crystal & symmetry & system & method & Bader charge of the Bi atom (defect charge +2) [e] & Bader charge of the Bi atom (defect charge +1) [e] & Bader charge of the Bi atom (defect charge 0) [e] \\
\hline
cubic BN & F-43m & Bi$_{B}$ & r2SCAN & 2.23 & 1.94 & 1.69 \\